formula  symmetry  case  method  result
Al2Co  I4/mmm, No. 139  -  DFT (r2SCAN)  bulk modulus 159 GPa
InN3Sc2  Immm, No. 71  under biaxial strain of -0.8% in the (010) plane  DFT (LDA)  calculated smallest direct gap 1.626 eV